First-principles data

| compound | symmetry | case | method | remark | lattice thermal conductivity (LTC) with 1 × 10^21 defects/cm^3 at T = 300 K [W/(m·K)] |
|---|---|---|---|---|---|
| 4H-SiC | P63mc | Sn_Si defect, 4H, Si h-site, charge state 0, isotropic average | HSE06 (partly with r2SCAN force constants) + T-matrix and Boltzmann transport | the same calculation in r2SCAN missed its lab check; rough, as it's largely extrapolated to long waves; from a small supercell, whose images affect the defect strongly | 61.0 |